First-principles data

Formula; Symmetry; Theory; Remark; Result; measured
orthorhombic Cr8Sr5KP8; Amm2; r²SCAN+rVV10; -; "largest atomic moment 2.83 μB; magnetisation 0.00 T; size of the spin polarisation at Fermi level 0.00 %; lead of parallel spins over the best other order -186 meV per magnetic atom"; -
H-type lanthanum pyrosilicate; -; DFT-HSE06; -; net magnetic moment 0.00 μB/atom; -
tetragonal SnNa4Se4; P-421c; r²SCAN+rVV10; -; "density 3.70 g/cm³; energy above competing phases -32 meV/atom; cohesive energy 3.17 eV/atom"; SnNa4Se4 (tetragonal): density = 3.607 g/cm³ (single crystal, calculated from X-ray cell)
orthorhombic ordered WSe1.5S0.5; Pnma; DFT-r2SCAN; -; "shear modulus 28 GPa; Young's modulus 67 GPa"; -
ZnAl2GeN4; Pmn21; DFT-HSE06; -; calculated least direct gap 4.40 eV; -
monoclinic Nd8O9Se3; P21/m; DFT-r2SCAN; 4f moments left out; net magnetic moment 0.00 μB/atom; -
cubic PtCo3N; Pm-3m; DFT-r2SCAN; -; bulk modulus 229 GPa; -
Co8Pt3; C2/m; DFT-r2SCAN; -; volume 12.2 Å³/atom; -